compound	space group	case	method	result
Zr6AuSn	No. 200	-	DFT (r2SCAN)	a 5.563 Å; ρ 8.325 g/cm³; mean nearest-neighbour (NN) spacing 2.818 Å
Ti3Co2Cu2Al	No. 25	-	SCAN+rVV10	density of electronic states g(E) within roughly 0.2 eV on either side of the Fermi level 0.716 states/eV per atom; near-E_F spin polarization -3.00 %; highest spin moment of any atom 1.512 μB
BaCu2O2	No. 141	at the lattice parameters of SrCu2O2	DFT (PBEsol)	calculated smallest valence-to-conduction band gap at the same k-point 1.204 eV
YSeCl	No. 59	-	HSE06+D3	E_onset (α = 10 μm⁻¹) 4.003 eV; spectral reflectance at 589 nm 14.10 %; real refractive index (589 nm) 2.203; imaginary part of the refractive index at 589 nm 0.000; real refractive index (193 nm) 2.193; imaginary part of the refractive index at 193 nm 0.965